Computed values

We ran DFT (r2SCAN) on an O atom (bonded to 1 Ga and 3 Zn; 3.02 Å from the defect) at interstitial H (charge -1; as a hydroxyl; nearest metals Ga at 2.4 Å, Zn at 2.5 Å, Ga at 2.5 Å, Zn at 2.7 Å and Zn at 2.8 Å) in amorphous InGaZnO4 (cooled at 3 K/ps) (remark: such values missed their lab check; a learned potential made the glass; it may ionize in a larger cell; metals trap two of the electrons, and in HSE06 such forms are almost never as stable as charge +1; includes a lasting rearrangement of the glass) and found that its quadrupole coupling C_Q of ¹⁷O is -1.77 MHz and its field-gradient asymmetry η is 0.50.